[harmonic transition-state theory on RPBE//rev-vdW-DF2] Si₃H₈* → SiH₃SiH₂SiH₂* + H* on the Si-terminated NbSi₂(101̄2) surface with 3.9 N(CH₃)₂/nm² preadsorbed, in-plane cell area 1.53 nm² (remark: the surface itself rearranges; the layer rearranges into a higher form than its reference, and a lower one may exist; any barrier to entering the layer is left out): decadic logarithm of the reactive sticking coefficient at 300 °C in the absence of blocking by the layer = -19.2
[r2SCAN+rVV10 with HSE06 band edges] rhombohedral MoS₂, Sc substitutional on Mo, growth conditions chosen to minimise the dopant's formation energy, chemical potentials of -5.54 eV (Sc) and -2.97 eV (Mo) referenced to the elements (remark: not checked against measurements): E_f(q = -1, EF = E_VBM) = 2.94 eV, E_f(q = -2, EF = E_VBM) = 3.83 eV, midgap formation energy = 2.23 eV
[HISS] near-interfacial O_i defect in an a-HfO₂/a-InGaZnO₄ stack, 1.1 Å into the amorphous HfO2 from interface 2, bonded to 1 Hf + 1 O + 1 Zn at charge +2, bonded to 3 Hf at charge -2 (remark: one site in one model; the same calculation in HSE06 missed its lab check): (0/-2) charge transition level above the VBM of amorphous InGaZnO₄ = 2.91 eV
[RPBE ΔSCF on r2SCAN+rVV10 geometries] bare Pt(111) slab, W atom (in F5W; bonded to 5 F, and to Pt of the surface) of the adsorbed product of the step WF6 → WF5* + F*, surface coverage 0.94 nm⁻² (remark: not checked against measurements; the program warned about the relaxation's electronic state; the product may have lower forms; less sure for a transition metal in a compound): XPS chemical shift of W 4f7/2 vs. W bonded to 6 F in WF₆(g) (adsorbate-free surface work function added) = -5.20 eV
[HSE06 on r2SCAN geometries] GaP in F4̄3m, no. 216, P knock-on, 4-fold coordinated by Ga, 144 atoms in the cell, 0 K, knock-on direction ≈3° from [111] and 68° from an outward bond vector, Ga atom 4.0 Å ahead and 2.0 Å off that line, one run with recoil energy 11.9 eV (remark: not checked against measurements): E_stored (relaxed defect configuration) = 3.70 eV
[r2SCAN+rVV10] β-Si3N4(0001) with 6.0 NH2 and 6.0 NH per nm², band of the C-H stretch of CH bonded to two C and Ru (4 modes per cell) at the reacting site after the step N-H* + Ru(EtCp)(dmpd) → N-Ru(EtCp)* + Hdmpd (dmpd = 2,4-dimethylpentadienyl), 1.5 nm² cell (remark: such values missed their lab check in r2SCAN+rVV10; the product may have lower forms): harmonic wavenumber of the lowest mode in the band = 3182 cm-1, harmonic wave number of the uppermost mode in the band = 3209 cm-1
[harmonic transition-state theory on r2SCAN+rVV10//rev-vdW-DF2] elementary step Al(CH₃)₃* → Al(CH₃)₂* + CH₃* over Mo(110) in the presence of 2.9 preadsorbed (CH₃)₃CN species per nm², in-plane cell area 1.75 nm² (remark: the same calculation in rev-vdW-DF2 missed its lab check on clean surfaces' barriers; any barrier to entering the layer is left out; may be too fast, as any rise to the separated fragments isn't counted): decadic logarithm of the reactive sticking coefficient at 300 °C in the absence of blocking by the layer = -0.2
[rev-vdW-DF2//r2SCAN+rVV10] (100)-(2×1) Si₀.₅Ge₀.₅ with one Cl on each dimer atom, etch step (*Ge)2(*SiCl)GeCl → the surface without it + GeCl2(g) (GeCl2 leaving, with its neighbour's Cl), r(Ge–Cl) 2.16 Å, r(Ge–Ge) 2.44 and 2.45 Å, r(Ge–Si) 2.47 Å in the initial state, 1.22 nm² cell (remark: r2SCAN+rVV10 missed its lab check on barriers; for the first to leave a perfect terrace; no saddle was found; one random arrangement of the alloy): ΔE‡ = 3.80 eV
[DD-PBE0 on HSE06 geometries] hafnon (HfSiO₄), interstitial H atom adjacent to a La substitutional on Hf, charge +2, spin 1, about C1 symmetry, nucleus: Hf with 8 O at 2.03 to 2.30 Å, 2.09 Å from the atom with the most spin (remark: the defect's images may have set the spin's place; the isotropic part lacks core polarization): ¹⁷⁷Hf isotropic hyperfine parameter a_iso = -9.20 MHz, dipolar ¹⁷⁷Hf hyperfine coupling constant T (A∥ = a_iso + 2T) = -0.32 MHz
[binary-encounter-Bethe (BEB) theory on G0W0 levels//ωB97X-D3(BJ)] gaseous SiHBr2, name: dibromosilyl radical (remark: not checked against measurements): total electron-impact ionization cross section at 70 eV = 12.2 Å², total electron-impact ionization cross section at 100 eV = 11.3 Å², total electron-impact ionization cross section at 200 eV = 8.30 Å², total electron-impact ionization cross section at 500 eV = 4.59 Å², total electron-impact ionization cross section at 1000 eV = 2.71 Å²
[optB88-vdW//rev-vdW-DF2] the reaction (CH3)2NNH2* → CH3N(CH2)NH2* + H* on Ru(0001) precovered with 5.9 Cl per nm², 1.02 nm² cell (remark: the same calculation in rev-vdW-DF2 missed its lab check on clean surfaces' barriers; any barrier to entering the layer is left out): energy of the activated complex relative to the reactant in the gas phase = -0.99 eV
[r2SCAN ΔSCF on r2SCAN+rVV10 geometries] bare Ir(111) slab, C atom (in C5H7CuO2; bonded to H and 2 C) of the adsorbed product of the step Cu(acac)2 → Cu(acac)* + acac*, surface coverage 0.98 nm⁻² (remark: not checked against measurements; the product may have lower forms): initial-state C 1s binding energy shift (vs. C bound to 4 H in gaseous CH₄, work function of the adsorbate-free surface added) = 1.58 eV